DFT results

underdense amorphous InGaZnO$_4$ of density 5.53 g/cm³, In atom (neighbours O at 2.08, 2.13, 2.14, 2.41 and 2.58 Å; nearest metal Ga at 3.10 Å; 1.93 Å from the defect) with the most spin in its sphere at an O vacancy with one H 3.2 Å away (charge 0; as H on metal; the missing O was bonded to 3 In and 1 Ga; the metals nearest to the vacant site are In at 1.9 Å, Zn at 2.1 Å, In at 2.3 Å, Ga at 3.0 Å and Ga at 3.5 Å) by r2SCAN (remark: not checked against measurements; a learned potential made the glass; this method's Ga and In couplings were 30 to 70% too small in two measured radicals; the isotropic part lacks core polarization; this form is never the stable one in HSE06) → isotropic ¹¹⁵In hyperfine coupling 3813 MHz, principal ¹¹⁵In hyperfine value (smallest in size) 3745 MHz, principal ¹¹⁵In hyperfine value (middle in size) 3750 MHz, principal ¹¹⁵In hyperfine value (largest in size) 3944 MHz